DFT results

MACE-MPA-0 (machine-learned potential) gives ordered In₁.₅Al₀.₅O₃ (space group #8) a formation energy of -1.9 eV atom⁻¹.